Calculated properties

## WVSe₂Te₂ (No. 187), at the lattice parameters of WMoSe₂Te₂
rev-vdW-DF2 results
mean distance to the closest neighbouring atom: 2.624 Å
average of the 6 shortest interatomic distances from the V site: 2.522 Å

## Cs₂FeCdC₆N₆ (No. 225), biaxial ε∥ = +1.2%, (001) plane
DFT-PBE results
elastic strain energy: 1.361 meV per atom
average in-plane stress (σxx + σyy)/2 (tensile > 0): 0.975 GPa

## magnesium cadmium germanide (MgCdGe) (No. 119)
SevenNet-0 (machine-learned potential) results
remark: doubtful: it relaxed to a cell whose proportions differ from the given one's by over 8%
formation enthalpy: 0.1 eV per atom

## thorium antimonide (ThSb₂) (No. 129)
PET-OMat-S (machine-learned potential) results
formation enthalpy: -0.8 eV per atom